Computed values

At the rev-vdW-DF2 + harmonic transition-state theory level, F migration toward the surface in the Ru/Si-terminated CsCl-type RuSi(110) slab (1.4 F atoms/nm², from its most stable site 2.15 to 4.3 Å deep to that up to 2.15 Å deep) (remark: not checked against measurements; the shallow and deep sites lie at nearly one depth; rough, as the saddle is mainly a motion of other atoms) shows a common logarithm of the first-order rate constant (s⁻¹) at 200 °C of 11.2, a common logarithm of the first-order rate constant (s⁻¹) at 300 °C of 11.5 and a common logarithm of the first-order rate constant (s⁻¹) at 400 °C of 11.7.

At the transition-state theory on r²SCAN+rVV10 level, the reaction Si-O + H2S → Si-SH + H-O of one molecule with one Si-O bond in amorphous HfSiO4 (at one 1.61 Å bond picked for a low transition state and for a low product, with the attacked Si bonded to 4 O, and the leaving O to 1 Si and 1 Hf at an angle of 137° to the bond) (remark: not checked against measurements; a learned potential made the glass; other bonds change too; may be several orders of magnitude too high; the search is unsure in glasses with a metal; the highest of 2 saddles; includes the molecule's move from another atom, where it may react more easily; the attacked bond doesn't fully break; a higher saddle may lie on the way; no tunnelling or back reaction) shows a log₁₀ k (k in s⁻¹, from the reactant complex, 25 °C) of 3.8.

According to transition-state theory on r²SCAN+rVV10, the reaction S-S + H2O → S-OH + H-S of one molecule with one S-S bond in amorphous GeS2 (at one 2.06 Å bond picked for a low transition state, with the attacked S bonded to 1 S and 1 Ge, and the leaving S to 1 S and 1 Ge at an angle of 100° to the bond) (remark: not checked against measurements; a learned potential made the glass; other bonds change too; may be several orders of magnitude too high; the highest of 2 saddles; rough, as the saddle's unstable mode wasn't resolved; no tunnelling or back reaction) has a log₁₀ k (k in s⁻¹, from the reactant complex, 25 °C) of -24.3 and a lg r at 25 °C (reaction frequency r per bond in s⁻¹, gas uptake equilibrated at 1 bar) of -24.3.

At the transition-state theory on r²SCAN+rVV10 level, the reaction Si-O + H2S → Si-SH + H-O of one molecule with one Si-O bond in amorphous SiOCN with 11 at.% H (Si40O40N18C10H14 model) (at one 1.63 Å bond picked for a low transition state, with the attacked Si bonded to 4 O, and the leaving O to 2 Si at an angle of 144° to the bond) (remark: not checked against measurements; the glass is a bond-switching model; may be several orders of magnitude too high; no tunnelling or back reaction) shows a log₁₀ k (k in s⁻¹, from the reactant complex, 25 °C) of -13.6 and a lg r at 25 °C (reaction frequency r per bond in s⁻¹, gas uptake equilibrated at 1 bar) of -13.6.

According to r²SCAN+rVV10 + harmonic transition-state theory on rescaled rev-vdW-DF2 geometries and vibrations, bulkward diffusion of H at C54-phase TiSi2(131) (Si/Ti termination) (axes a < b < c, the most weakly bound atom of an adsorbed layer of 9.5 H atoms/nm² (7 per cell), with the others left on the surface, from its most stable site on the surface to that up to 2.15 Å deep, no tunneling) (remark: not checked against measurements) has a common logarithm of the first-order rate constant (s⁻¹) at 200 °C of 3.2, a common logarithm of the first-order rate constant (s⁻¹) at 300 °C of 4.9 and a common logarithm of the first-order rate constant (s⁻¹) at 400 °C of 6.1.

At the rev-vdW-DF2 + harmonic transition-state theory level, inward diffusion of H at the Ru(10-10) surface (the most weakly bound atom of an adsorbed layer of 14.4 H atoms/nm² (10 per cell), with the others left on the surface, from its most stable site on the surface to that up to 2.15 Å deep, no tunneling) (remark: not checked against measurements; the saddle leads to a state with another adatom moved) shows a common logarithm of the first-order rate constant (s⁻¹) at 200 °C of -0.3, a common logarithm of the first-order rate constant (s⁻¹) at 300 °C of 2.0 and a common logarithm of the first-order rate constant (s⁻¹) at 400 °C of 3.6.

According to transition-state theory on r²SCAN+rVV10, the reaction Al-N + H2 → Al-H + H-N of one molecule with one Al-N bond in Al3O3N (amorphous) (at one 1.93 Å bond picked for a low product, with the attacked Al bonded to 2 O and 2 N, and the leaving N to 4 Al at angles of 100°, 107° and 107° to the bond) (remark: not checked against measurements; a learned potential made the glass; other bonds change too; may be several orders of magnitude too high; the search is unsure in glasses with a metal; no tunnelling or back reaction) has a log₁₀ k (k in s⁻¹, from the reactant complex, 25 °C) of -4.8 and a lg r at 25 °C (reaction frequency r per bond in s⁻¹, gas uptake equilibrated at 1 bar) of -35.8.

At the rev-vdW-DF2 + harmonic transition-state theory level, inward hopping of F at the Nb (110) facet (1.6 F atoms/nm², from its most stable site on the surface to that up to 2.15 Å deep) (remark: not checked against measurements) shows a common logarithm of the first-order rate constant (s⁻¹) at 200 °C of -29.4, a common logarithm of the first-order rate constant (s⁻¹) at 300 °C of -22.1 and a common logarithm of the first-order rate constant (s⁻¹) at 400 °C of -17.0.

According to rev-vdW-DF2 + harmonic transition-state theory, inward diffusion of O at the N-terminated ε-TaN(10-11) surface (the most weakly bound atom of an adsorbed layer of 9.5 O atoms/nm² (8 per cell), with the others left on the surface, from its most stable site up to 2.15 Å deep to that 2.15 to 4.3 Å deep) (remark: not checked against measurements; the layer reconstructs the surface, and other reconstructions may be lower; a whole plane shifted sideways, so it may depend on the slab's size; the saddle leads to a state with a displaced host atom) has a common logarithm of the first-order rate constant (s⁻¹) at 200 °C of -13.9, a common logarithm of the first-order rate constant (s⁻¹) at 300 °C of -9.2 and a common logarithm of the first-order rate constant (s⁻¹) at 400 °C of -5.9.

At the rev-vdW-DF2 + harmonic transition-state theory level, inward diffusion of H at the Cu(100) surface (the most weakly bound atom of an adsorbed layer of 15.4 H atoms/nm² (9 per cell), with the others left on the surface, from its most stable site up to 2.15 Å deep to that 2.15 to 4.3 Å deep, no tunneling) (remark: not checked against measurements; a host atom moved far off its site; metastable, as a structure with another adatom moved lies lower; the saddle leads to a state with another adatom moved) shows a common logarithm of the first-order rate constant (s⁻¹) at 200 °C of 5.7, a common logarithm of the first-order rate constant (s⁻¹) at 300 °C of 6.9 and a common logarithm of the first-order rate constant (s⁻¹) at 400 °C of 7.8.

At the RPBE + harmonic transition-state theory on rescaled rev-vdW-DF2 geometries and vibrations level, F outdiffusion at Mo(321) (stepped surface) (the most weakly bound atom of an adsorbed layer of 10.8 F atoms/nm² (6 per cell), with the others left on the surface, from its most stable site 2.15 to 4.3 Å deep to that up to 2.15 Å deep) (remark: not checked against measurements) shows a common logarithm of the first-order rate constant (s⁻¹) at 200 °C of 10.6, a common logarithm of the first-order rate constant (s⁻¹) at 300 °C of 11.1 and a common logarithm of the first-order rate constant (s⁻¹) at 400 °C of 11.4.

At the RPBE + harmonic transition-state theory on rescaled rev-vdW-DF2 geometries and vibrations level, near-surface diffusion of H away from the bulk in Si/Ti-terminated Ti5Si3(0001) (2.1 H atoms/nm², from its most stable site up to 2.15 Å deep to that on the surface, no tunneling) (remark: not checked against measurements) shows a common logarithm of the first-order rate constant (s⁻¹) at 200 °C of 12.9, a common logarithm of the first-order rate constant (s⁻¹) at 300 °C of 12.9 and a common logarithm of the first-order rate constant (s⁻¹) at 400 °C of 12.9.